Simulation summary

When Mn₂TiTe₄ [C2/m] is calculated with r2SCAN + SOC, the Mn orbital moment for magnetization along [0.38 0 1] is 0.036 μ_B, the Ti orbital moment for magnetization along [0.38 0 1] is -0.022 μ_B, the Mn orbital magnetic moment (spin quantization axis along b) is 0.034 μ_B and the Ti orbital magnetic moment (spin quantization axis along b) is -0.050 μ_B.